{"compound": "ordered Mg0.5Cd0.5Te", "space_group": "P-4m2", "system": "(001) plane strained biaxially by -1.2%", "method": "PBEsol+D3", "E_strain [meV atom⁻¹]": 0.914, "mean in-plane stress σ∥ (positive = tensile) [GPa]": -0.442}
{"compound": "Cd2Zn3Se3Te2", "space_group": "R3m", "system": "-0.5% biaxial strain in the (11-20) plane", "method": "PET-OMat-S (machine-learned potential)", "E_strain [meV atom⁻¹]": 0.363, "mean in-plane stress σ∥ (positive = tensile) [GPa]": -0.414}
{"compound": "Au3VSe4", "space_group": "P-43m", "system": "+1.5% equibiaxial strain in (110), other strain components zero", "method": "r²SCAN", "E_strain [meV atom⁻¹]": 2.799, "mean in-plane stress σ∥ (positive = tensile) [GPa]": 1.076}
{"compound": "Ba2SrCl6", "space_group": "P-62m", "system": "[1-100], [0001] shear strain component = +1.5%", "method": "LDA", "E_strain [meV atom⁻¹]": 0.439, "stress in shear [GPa]": 0.360}